Calculated properties

a freestanding rutile-type SnO2 (P42/mnm) nanosheet with (110) faces and a thickness of 6 cation layers (p(2×1), clean surfaces, 2 substitutional N at O sites with 1 O vacancy per 43 Å² cell, dopants in the second cation layer from the surface) was studied in PBEsol on r2SCAN+rVV10 geometries (remark: not checked against measurements), where its solution energy (taking up NH3 and giving off H2O) equals 2.468 eV per N and its change on doping in the vacuum-level step (face near the dopants minus far face) equals 0.16 eV.
the formation of 2 H* from surface-bound H2 on the (111) facet of Ir with 2.5 Cp rings per nm² already adsorbed (slab area 1.61 × 10⁻¹⁴ cm² per cell) was studied in rev-vdW-DF2 (remark: not checked against measurements), where its reaction energy (each species adsorbed separately) equals -0.82 eV.
Within r2SCAN+rVV10, Si(OEt)4 adsorbed on Si0.5Ge0.5(100), with OH on each dimer's Si and H on its Ge, on alternate sides of the row (non-dissociative adsorption, θ = 0.82 nm⁻²) (remark: one random arrangement of the alloy) is found to have a shortest hydrogen bond (O-H···O, from the surface's H to the acceptor) of 1.79 Å, a largest change in C-O bond length on adsorption of 0.020 Å and a largest change in Si-O bond length on adsorption of 0.019 Å.
cation-codoped polar orthorhombic HfO2 containing La (3.12% of cation sites) and V (3.12% of cation sites) (σ = 0, Hf30LaVO64 SQS (one configuration), lowest path found for P reversal of 32 f.u., no constraint on the path) was studied in r2SCAN+rVV10, where its volume per cation site (at the transition state) equals 33.66 Å³ and its calculated band gap (at the transition state) equals 2.61 eV.
the decomposition of surface-bound C2H6 to 2 surface-bound CH3 fragments on the Rh(100) facet was studied in rev-vdW-DF2 (remark: not checked against measurements), where its reaction energy (each species adsorbed separately) equals 0.10 eV.
Lu replacing Hf complexed with S replacing O in monoclinic HfO2 [P21/c] (charge +3, at a 3-fold site of O, C1 symmetry, local vibrational mode: the 2nd highest of 2, mainly a stretch of O-S) was studied in r2SCAN (remark: its lab check passed, but had no case like this; may lie within the host's longitudinal optical band), where its harmonic wavenumber equals 850 cm-1 and its harmonic wavenumber (³⁴S in place of ³²S at the defect's S) equals 843 cm-1.
Within ωB97M-V//ωB97X-D3(BJ), an intermediate in the gas-phase formation of TaH2(CH3)3 and BH2Cl from TaH(CH3)3Cl and BH3 via ligand exchange (spin multiplicity 1, containing both the breaking and the forming bonds) (remark: not checked against measurements) is found to have an enthalpy at 298 K relative to the separated reactants of -88.3 kJ/mol.
Within rev-vdW-DF2//r2SCAN+rVV10, a neutral Ga atom on Si's site in hydrogen-covered Si(001) (2×1 reconstruction, lateral strain −3.0%) (simulation box cross-sectional area: 2.22 nm2) (remark: r2SCAN+rVV10 missed its lab check) is found to have a segregation energy from the ninth atomic layer to the sixth atomic layer (negative if favourable) of 0 eV and a segregation energy from the ninth atomic layer to the top atomic layer, with that site's H gone to the gas as ½ H2 (negative if favourable) of -0.05 eV.
Within RPBE, migration of Ag along a Σ3 [1-10](111) symmetric tilt grain boundary in fcc-Cu (remark: the same calculation in r2SCAN missed its lab check) is found to have a segregation energy from its most stable site in bulk Cu (negative if bound) of 0.00 eV.
InAs [F-43m] (in tension along [210], other stresses relaxed) was studied in PBEsol, where its true tensile stress (at 1% tensile strain) equals 0.60 GPa, its true tensile stress (at 2.5% tensile strain) equals 1.52 GPa, its true tensile stress (at 5% tensile strain) equals 3.03 GPa, its true tensile stress (at 7.5% tensile strain) equals 4.48 GPa, its true tensile stress (at 10% tensile strain) equals 5.75 GPa and its true tensile stress (at 12.5% tensile strain) equals 6.87 GPa.
Within HSE06, Pd replacing Si in β-Si3N4 (charge 0, spin 1, about C1 symmetry, nucleus: Si with 4 N at 1.71 to 1.75 Å, 2.89 Å from the atom with the most spin) (remark: the ground state is unsure; the isotropic part lacks core polarization) is found to have an isotropic ²⁹Si hyperfine coupling a of 6.51 MHz and an axial ²⁹Si hyperfine coupling b (A∥ = a + 2b) of -0.45 MHz.
An In atom (bonded to 5 O; 3.34 Å from the defect) at an O vacancy holding one H (charge -1; as H on metal; the missing O was bonded to 3 Ga; nearest metals Ga at 1.6 Å, Ga at 1.7 Å, Ga at 2.1 Å, Ga at 3.4 Å and Ga at 3.5 Å) in amorphous In-Ga-Zn oxide (In:Ga:Zn = 1:4:1) was studied in r2SCAN (remark: such values missed their lab check, which had only other elements; a learned potential made the glass; metals trap two of the electrons, and in HSE06 such forms are almost never as stable as charge +1), where its quadrupole coupling C_Q of ¹¹⁵In equals 294 MHz and its field-gradient asymmetry η equals 0.66.
Within HSE06, a normal As–As bond in the vicinity of the GaAs(001)/Al2O3 interface (GaAs with As termination) (1.0 Å into the GaAs from interface 1, the upper As-terminated (001) face of GaAs against Al2O3, at a site bonded to 1 As + 2 Ga) (remark: one site in one model; one charge is only metastable; this method missed its lab check; includes rebonding) is found to have a vertical level above valence band of GaAs (charge -1 to 0) of 0.71 eV, a relaxation energy after the vertical transition (charge -1 to 0) of 0.81 eV and a mass-weighted displacement ΔQ between the charge states (0/-1) of 13.6 amu^½ Å.
Within DD-PBE0 on HSE06 geometries, Ge replacing La complexed with Si replacing La in hexagonal La2O3 [P-3m1] (charge -1, spin 1/2, about C1 symmetry, nucleus: O with 1 Ge at 1.95 Å and 3 La at 2.40 to 2.43 Å, 1.95 Å from the atom with the most spin) (remark: this charge is never the stable one) is found to have an isotropic ¹⁷O hyperfine coupling a of -3.52 MHz, an axial ¹⁷O hyperfine coupling b (A∥ = a + 2b) of -7.85 MHz, a quadrupole coupling eQVzz/h of ¹⁷O of -3.08 MHz and a net spin on the atom (in its Voronoi cell) of 0.060 electrons.
gaseous Zn(OMe)2 (name: dimethoxozinc) was studied in binary-encounter-Bethe (BEB) theory on G0W0 levels//ωB97X-D3(BJ) (remark: not checked against measurements), where its total electron-impact ionization cross section at 100 eV equals 12.4 Å², its total electron-impact ionization cross section at 200 eV equals 10.8 Å², its total electron-impact ionization cross section at 500 eV equals 6.92 Å² and its total electron-impact ionization cross section at 1000 eV equals 4.40 Å².
an In dangling bond (backed by two P and one O) near the interface of Al2O3 on In-terminated InP(001) (0.4 Å into the InP from interface 2, the lower cation-terminated (001) face of InP against Al2O3, total charge 0, reaction: In• + HCl → In-Cl + H) was studied in HSE06 (remark: one path at one site in one model; the dangling bond's spin starts on another atom; the released atom ends up bonded, not free; may include a change elsewhere in the stack; not checked against measurements), where its energy of the initial state relative to the neutral dangling bond alone and HCl in the gas equals 0.48 eV, its energy of the transition state relative to the neutral dangling bond alone and HCl in the gas equals 0.76 eV and its energy of the final state relative to the neutral dangling bond alone and HCl in the gas equals -0.87 eV.
Within ωB97M-V/SMD//B3LYP-D4, the third intermediate in the aqueous cleavage of the Si-O bond of SiF3-OZr(OH)3 (a cluster model of a silicate of Zr) by water (3 further explicit waters, in pure water, associative path; at this point: adduct) is found to have a Si-O Wiberg bond order (bond to the leaving group) of 0.49, an intrinsic atomic orbital charge on the central Si of 1.96 e and an intrinsic atomic orbital charge on the leaving O of -0.84 e.
Within r2SCAN with HSE06 band edges, Er replacing Sc in cubic Sc2O3 [Ia-3] (substitutional on Wyckoff site 24d with 6 oxygen atoms around it at a mean 2.12 Å, each species in equilibrium with its pure element) (remark: the guest's 4f shell is frozen; not checked against measurements) is found to have a formation energy with Fermi level in mid gap of 0.38 eV and a most stable charge with Fermi level in mid gap of 0.00 e.
Within r2SCAN, cleavage along the (10-10) plane of hexagonal titanium aluminum nitride (Ti2AlN) [P63/mmc] (Mn+1AXn-type layered structure) (remark: this method missed its lab check; leaves out plastic flow and lattice trapping) is found to have a Griffith mode-I fracture toughness of 1.10 MPa m^0.5.
A C atom (in C2H6Ga; bonded to 3 H and Ga; C-Ga 1.94 Å) of reacted GaMe3 (split into C2H6Ga (on O) and CH3 (on Ga)) on bare (010) β-Ga2O3 (at a coverage of 0.73/nm²) was studied in PBEsol ΔSCF on r2SCAN+rVV10 geometries (remark: its lab check passed, but had no case like this; the surface is metastable, as it has a lower form; other products may be lower), where its core-level C 1s binding energy (from the vacuum level of the adsorbate-free surface, calibrated to one measured line) equals 289.39 eV.
Within LAK on r2SCAN geometries, an In atom (bonded to 5 O; 3.76 Å from the defect) at an O vacancy (charge +2; the missing O was bonded to 2 In and 1 Ga; nearest metals Ga at 2.1 Å, In at 2.2 Å, In at 2.3 Å, In at 3.2 Å and Zn at 3.3 Å) in amorphous In-Ga-Zn oxide (In:Ga:Zn = 3:1:1) (remark: such values missed their lab check, which had only other elements; a learned potential made the glass; includes a lasting rearrangement of the glass) is found to have a quadrupole coupling C_Q of ¹¹⁵In of -293 MHz.
Within G0W0 from r2SCAN + r2SCAN relaxation energies, Ag replacing Mg in MgAl2O4 spinel (remark: less sure for a partly filled d or f shell; the host's gap may be too narrow; not converged with the cell's size; not checked against measurements) is found to have a transition level above valence band (0/-1) of 3.35 eV.
Within r2SCAN, Nb replacing Mg in rutile MgF2 [P42/mnm] is found to have a distance from the Nb atom to its nearest neighbour, F (charge +3) of 1.92 Å, a displacement of the Nb atom from the lattice site (charge +3) of 0.49 Å, a distance from the Nb atom to its nearest neighbour, F (charge +1) of 2.05 Å, a displacement of the Nb atom from the lattice site (charge +1) of 0.01 Å, a distance from the Nb atom to its nearest neighbour, F (charge 0) of 2.16 Å and a displacement of the Nb atom from the lattice site (charge 0) of 0.01 Å.
Within r2SCAN, N replacing C complexed with O replacing C in 4H-SiC (hexagonal–hexagonal C site pair, spin magnetic moment per defect of 0 μB at charge +3 and 1 μB at charge +2) (remark: the pair isn't bound at some charges; such energies were too low in their lab check) is found to have a vertical emission energy if radiative (electron capture at charge +3) of 0.92 eV, a vertical photoionization energy (electron release from charge +2) of 2.48 eV, a vertical emission energy if radiative (hole capture at charge +2) of 0.13 eV and a vertical photoionization energy (hole release from charge +3) of 1.69 eV.
The band of the O-H stretch of OH bonded to Ru and Si (one mode per cell) at the reacting site before the step O-Ru(C5H5)* + H2O → O-Ru(OH)* + CpH (earlier: RuCp2 binds at O-H and loses Cp as CpH) on α-cristobalite SiO2(101) slab bearing 4.9 single silanols (≡Si-OH) per square nanometer of surface (computational cell 1.6 nm² in area) was studied in PBEsol (remark: not checked against measurements), where its infrared intensity (per cell, field normal to the surface) equals 7.7 km/mol.
Within harmonic transition-state theory on rev-vdW-DF2, the reaction Co(iPr-amd)2* → Co(CH3CH(CH3)NC(CH3)NC(CH3)CH3)(iPr-amd)* + H* on Co/Si-terminated CoSi(100) precovered with 5.1 Cl per nm² (1.56 nm² cell, iPr-amd: N,N'-diisopropylacetamidinate) (remark: this method missed its lab check on clean surfaces' barriers; any barrier to entering the layer is left out; may be too fast, as any rise to the separated fragments isn't counted) is found to have a log10 of the reaction probability per collision from the gas (300 °C, if the layer doesn't block it) of -2.1.
an excess V atom in non-crystalline Hf41Si11N48 (inserted into the largest voids, then relaxed, average over sites) was studied in r2SCAN (remark: not checked against measurements; a learned potential made the glass), where its solution energy (against bulk V) equals 0.36 eV.
gas-phase ligand exchange between WF6 and GeH4 to form WHF5 and GeH3F was studied in transition-state theory with Eckart tunneling on CCSD(T)//ωB97X-D3(BJ) (remark: not checked against measurements; its basis overbinds saddles with such heavy atoms, so the barrier is probably too low), where its log10 of the rate constant in cm³ molecule⁻¹ s⁻¹ (100 °C, high-pressure limit) equals -32.4, its log10 of the rate constant in cm³ molecule⁻¹ s⁻¹ (200 °C, high-pressure limit) equals -28.2, its log10 of the rate constant in cm³ molecule⁻¹ s⁻¹ (300 °C, high-pressure limit) equals -25.5 and its log10 of the rate constant in cm³ molecule⁻¹ s⁻¹ (400 °C, high-pressure limit) equals -23.5.
A surface Ga atom (bonded to 3 N, and to Cl of the adsorbate; level with the adsorbate-free surface's top heavy atom) beside reacted AlCl3 (split into AlCl2 (on Ga and N) and Cl (on Ga)) on clean (10-10)-oriented GaN surface (at a coverage of 1.01/nm²) was studied in r2SCAN ΔSCF on r2SCAN+rVV10 geometries (remark: its lab check passed, but had no case like this; its calibration, in a metal, may not carry over; other products may be lower), where its core-level Ga 2p3/2 binding energy (from the vacuum level of the adsorbate-free surface, calibrated to one measured line) equals 1122.14 eV.
Within ωB97M-V//ωB97X-D3(BJ), gas-phase ligand exchange between SiH3N(CH3)2 and SnCl4 to form SiH2ClN(CH3)2 and SnHCl3 (remark: not checked against measurements) is found to have an activation enthalpy at 298 K (from separated reactants, singlet path) of 88.0 kJ/mol.
The reaction Si-O + NH3 → Si-NH2 + H-O of one molecule with one Si-O bond in amorphous HfSiO4 (at one 1.59 Å bond picked as typical, with the attacked Si bonded to 4 O, and the leaving O to 1 Si and 1 Hf at an angle of 157° to the bond) was studied in r2SCAN+rVV10 (remark: this method missed its lab check on reaction energies; a learned potential made the glass; other bonds change too; the search is unsure in glasses with a metal; the attacked bond doesn't fully break), where its free energy of reaction (each gas at 1 bar, 25 °C) equals 0.95 eV, its free energy of reaction (each gas at 1 bar, 400 °C) equals 1.56 eV and its free energy of reaction (each gas at 1 bar, 900 °C) equals 2.32 eV.
Ga on Hf's site in HfC [Fm-3m] (rich limits set by the pure elements or spontaneous vacancies, ignoring other compounds) was studied in PBEsol on r2SCAN geometries (remark: not checked against measurements), where its solution energy (Hf-rich, Ga from bulk Ga) equals 5.14 eV and its solution energy (C-rich, Ga from bulk Ga) equals 3.93 eV.